Formula & Symmetry & System & Theory & Remark & Result \\
\hline
TaNbWMo & Cmm2 & Mn(Ta) defect, 1-in-9 replacement & DFT (PBEsol) & - & N(E) within ~0.4 eV of E_F 0.637 states/eV per atom \\
Ni₄Au₂Si₇ & C2/m & (0 0 1)-oriented surface, d_slab = 7.5 Å & rMS-RPBEl & doubtful: it includes the strain energy of another functional's geometry & surface energy σ 1.86 J/m^2 \\
Mg₂Zr₂Zn & - & (001)-oriented slab, around 10 Å in thickness, indices relative to the ordered structure's axes, outermost Mg exchanged for Cd & HISS+SOC & - & N(E) within ~0.2 eV of E_F 0.479 states/eV per atom \\
KNaPdSe₂ & Cmc2₁ & Ag(Pd) defect, 1-in-6 replacement & r2SCAN+rVV10 & - & total spin magnetic moment of the cell 1 μ_B; largest local spin magnetic moment μ_spin 0.185 μ_B \\
CuClI & C2/m & free-standing 2D crystal, 2-layer slab & rev-vdW-DF2 & - & N(E) within ~0.2 eV of E_F 0.629 states/eV per atom \\
NbRu5 & Cmmm & (100) surface, 7.6 Å film & r2SCAN meta-GGA & - & workfunction 4.54 eV \\
ordered Hf₀.₇₅Zr₀.₂₅Cl₂ & Cm & - & rVV10 & doubtful & harmonic average of the effective mass of holes over crystal directions 0.618 m_e \\
Cs₅F₄Cl & C2/m & - & r2SCAN+SOC & doubtful: it includes the strain energy of another functional's geometry & ΔH_f -2.71 eV atom⁻¹ \\
Ta₃In & P4/mmm & - & DFT (PBEsol) & - & Θ_D (elastic) 292.6 K \\
WAs₂ & C2/m & Au(W) defect, 1-in-12 replacement & DFT (PBEsol) & - & N(E) within ~0.4 eV of E_F 0.429 states/eV per atom \\
HfZrSnS2Te3Se & Cm & - & r2SCAN+D3(BJ) & - & ΔH_f -1.01 eV atom⁻¹ \\
HfSe & I41md & - & HSE06 hybrid DFT & - & theoretical bandgap energy 0.17 eV \\
CdGaSbSe & R3m & - & HSE06 hybrid DFT & - & theoretical largest energy gap near the Fermi level 0.953 eV; theoretical HOMO-LUMO gap 0.953 eV \\
scheelite-type LiScF₄ & - & - & HSE06 hybrid DFT & - & theoretical largest energy gap near the Fermi level 8.821 eV; theoretical HOMO-LUMO gap 8.821 eV \\
VNiP & P6̄2m & v(Ni)× defect, 27-atom supercell & r2SCAN meta-GGA & - & N(E) within ~0.4 eV of E_F 0.876 states/eV per atom \\
Mg₄Pd₂Ag₃ & P3̄m1 & Cd(Mg) defect (next to 7 Ag, 4 Mg and 3 Pd), 1-in-16 replacement & r2SCAN+SOC & doubtful: it includes the strain energy of another functional's geometry & ΔE_sub 0.29 eV \\